Calculated properties

Compound, Symmetry, Method, D_calc [g/cm³], Decomposition energy ΔEd (compound minus competing phases) [meV atom⁻¹], Cohesive energy (E_coh) [eV atom⁻¹], Electronic density of states at the Fermi level N(EF) [per eV per atom]
Hf2Mo3C5, P63/mmc, r2SCAN meta-GGA, 10.53, 74, 7.24, 0.13